{"compound": "orthorhombic Bi2CdBa2", "space_group": "Cmc21", "method": "MACE-MPA-0 (machine-learned potential)", "B0 [GPa]": 22}
{"compound": "trigonal NiCo8MoTa2", "space_group": "P3m1", "system": "neutral Mo-on-Ta antisite (MoTa) (next to 10 Co, 3 Ni and 3 Ta), 36-atom cell", "method": "HSE03", "maximum spin magnetic moment on a single atom [μ_B]": 2.053}
{"compound": "tetragonal Rh6MnCr", "space_group": "P4/mmm", "system": "W-on-Cr substitution (WCr), 1 in 4", "method": "optB86b-vdW", "mean density of states in a window of roughly ±0.4 eV centred on EF [states/eV per atom]": 0.976, "spin polarization P close to the Fermi level [%]": 30.43, "total spin magnetic moment of the cell [μ_B]": 13.77, "maximum spin magnetic moment on a single atom [μ_B]": 2.984}
{"compound": "triclinic PbCs2O2", "space_group": "P-1", "system": "K-on-Cs substitution (KCs) (site 3 of 4), 1 in 16", "method": "GGA-PBEsol", "substitutional energy [eV]": 0.1}
{"compound": "tetragonal Al3Co2Ti", "space_group": "P4/mmm", "system": "neutral Ti-on-Co antisite (TiCo), 24-atom cell, from the pure elements", "method": "AM05", "remark": "doubtful: it includes the strain energy of another functional's geometry", "energy of formation [eV]": 1.9}
{"compound": "SrPd2In", "space_group": "R-3m", "system": "(10-10) surface, 8.0 Å film", "method": "r²SCAN", "mean distance to the closest neighbouring atom [angstrom]": 2.755, "slab thickness d between the centres of the outermost atoms [angstrom]": 6.274, "smallest interatomic separation [angstrom]": 2.627}
{"compound": "monoclinic W2Se3Te", "space_group": "P2/m", "system": "Sb-on-Te substitution (SbTe), 1 in 4", "method": "HSE06+D3(BJ)", "computed widest band gap in the vicinity of the Fermi level [eV]": 1.129, "computed HOMO-LUMO energy gap ΔEHL [eV]": 0.000}
{"compound": "rhombohedral Zr6O3N", "space_group": "R3", "method": "GGA-PBEsol", "cell volume per atom [A^3/atom]": 14}
{"compound": "Pt2Zn4AlSi", "space_group": "P-6m2", "system": "(11-20) surface, 8.4 Å film", "method": "r²SCAN", "mean distance to the closest neighbouring atom [angstrom]": 2.476, "slab thickness d between the centres of the outermost atoms [angstrom]": 6.554, "smallest interatomic separation [angstrom]": 2.295}
{"compound": "Hf3Zr2S9Te", "space_group": "Cm", "method": "rVV10", "computed energy gap [eV]": 0.2}
{"compound": "GaHg2CsSe4", "system": "slab model of the (001) surface, about 9 Å thick (on the ordered crystal's own axes), with Cu for the outermost Hg", "method": "r²SCAN", "magnetic moment per atom [μ_B/atom]": 0.1}
{"compound": "CuNi", "system": "slab model of the (001) surface, about 12 Å thick, with Mn for the outermost Cu", "method": "r²SCAN", "mean density of states in a window of roughly ±0.2 eV centred on EF [states/eV per atom]": 0.847, "spin polarization P close to the Fermi level [%]": -52.63, "maximum spin magnetic moment on a single atom [μ_B]": 4.040}
{"compound": "trigonal TaHf2S4Se2", "space_group": "P-3m1", "method": "optB86b-vdW", "mean density of states in a window of roughly ±0.4 eV centred on EF [states/eV per atom]": 0.275}
{"compound": "Hg4BeTe5", "system": "slab model of the (010) surface, about 9 Å thick (on the ordered crystal's own axes), with Se for the outermost Te", "method": "WC", "ionisation energy [eV]": 5.2}
{"compound": "CaY2In9", "space_group": "P4/mmm", "system": "Ag substituting for In (site 1 of 4), 1 in 18", "method": "r2SCAN+SOC", "mean density of states in a window of roughly ±0.4 eV centred on EF [states/eV per atom]": 0.396}
{"compound": "Sr3SiO", "space_group": "Imma", "method": "MACE-MPA-0 (machine-learned potential)", "B0 [GPa]": 50}
{"compound": "rhombohedral NbTaC2", "space_group": "R3m", "system": "P-on-C substitution (PC) (site 3 of 8), 12.5% P", "method": "DFT-LDA", "mean density of states in a window of roughly ±0.4 eV centred on EF [states/eV per atom]": 0.369}
{"compound": "trigonal Ga5InAs4Sb2", "space_group": "P3m1", "system": "neutral vacant Ga site (VGa) (site 2 of 5), 36-atom cell, from the pure elements", "method": "MS0", "remark": "doubtful: it includes the strain energy of another functional's geometry", "energy of formation [eV]": 2.1}
{"compound": "trigonal Ga2Mg2S2Se3", "space_group": "P-3m1", "method": "HSE06+D3", "computed energy gap [eV]": 1.7}
{"compound": "triclinic HgIn6Te4", "space_group": "P-1", "system": "(110) facet, 8.1 Å film", "method": "GGA-PBEsol", "ionisation energy [eV]": 4.6}
{"compound": "orthorhombic AlV3N", "space_group": "Cmcm", "method": "r²SCAN", "elastic Debye temperature θD [K]": 555.5}
{"compound": "tetragonal Cu4As", "space_group": "I4/m", "method": "N12", "B0 [GPa]": 125}
{"compound": "cubic Cu4PdTa", "space_group": "F-43m", "system": "neutral Pd-on-Ta antisite (PdTa), 24-atom cell", "method": "HSE12s", "mean density of states in a window of roughly ±0.4 eV centred on EF [states/eV per atom]": 0.318}
{"compound": "orthorhombic Nb3Ta5Sc", "space_group": "Imm2", "method": "GGA-PBEsol", "mean density of states in a window of roughly ±0.4 eV centred on EF [states/eV per atom]": 1.351, "enthalpy of mixing ΔH_mix from the I4/mmm end members ScNb8 and ScTa8 [meV atom⁻¹]": -6.415}